Simulation summary

N_O defect in amorphous InGaZnO4 with a low mass density of 5.24 g cm⁻³, oxygen position formerly bound to gallium (1.82 Å), zinc (1.90 Å) and indium (2.11 Å) by HISS (remark: a learned potential made the glass; not checked against measurements, and a related check on crystals missed; one site in one model; includes a lasting rearrangement of the glass) → ΔE_rxn of O vacancy filling (½N2 reference, charge 0 → -1, EF = EC, negative when favored) -0.35 eV, ΔE_rxn of O vacancy filling (½N2 reference, charge +2 → -1, EF = EC, negative when favored) -1.87 eV
α-cristobalite SiO2(101) with 4.9 single silanols per nm², band of the O-H stretch of weakly hydrogen-bonded OH bonded to Si (one mode per cell) at the reacting site before the step O-HfCl3* + H2S → O-HfCl2(SH)* + HCl (earlier: HfCl4 binds at O-H and loses Cl as HCl), 1.6 nm² cell by DFT (PBEsol) (remark: not checked against measurements) → IR intensity per cell with the field normal to the surface 140 km/mol